Calculated properties

HfGeS₃ (space group No. 161) by r2SCAN+rVV10 => calculated band gap 1.10 eV
TeS₂ (space group No. 164) by DFT-HSE06 => calculated band gap 0.62 eV
TlAcO₃ (space group No. 11) by DFT-HSE06 => calculated band gap 2.42 eV
RbGe₃As₃ (space group No. 62) by DFT-r2SCAN => calculated band gap 1.47 eV
BaNdMgTaO6 (space group P21) by DFT-HSE06 (remark: 4f levels left out) => calculated band gap 5.78 eV
CsAuAl2Te4 (space group C2/c) by DFT-r2SCAN => calculated band gap 1.94 eV
BiAsO₃ (space group No. 34) by r2SCAN+D4 => calculated band gap 3.23 eV
VF₃ (space group No. 63) by DFT-HSE06 => calculated band gap 3.15 eV
BaMgHgSb2 (space group P3m1) by HSE06+D3 (remark: without spin-orbit coupling) => calculated band gap 0.15 eV
InS (space group No. 61) by DD-RSH-CAM with spin-orbit coupling => calculated band gap 2.56 eV [experiment: InS (β, orthorhombic, Pnnm): band gap = 2.07 eV (indirect)]
SrNi3As3 (space group Pm-3n) by DFT-r2SCAN => calculated band gap 0.00 eV
Mg₃CdZn₄Si₆As₁₂S₂ (space group No. 146) by r2SCANh => calculated band gap 2.21 eV